DFT results

Task: estimate the PBE0-D3(BJ) on r²SCAN+rVV10 geometries result for the reaction Si-H + H2 → Si-H + H2 of one molecule with one Si-H bond in a-Si:H supercell of composition H12Si108 (hydrogen atomic fraction 10%) (at one 1.5 Å bond picked for a low product, with the attacked Si bonded to 1 H and 3 Si, and the leaving H to 1 Si) (remark: barely checked against measurements; a learned potential made the glass; other bonds change too; some cells of the glass have a lower form; probably about 0.2 eV too low, to judge by coupled cluster on molecules; counted from a lower form of the glass).
Answer: ΔE‡ (relative to the separated gas molecule and glass) 2.37 eV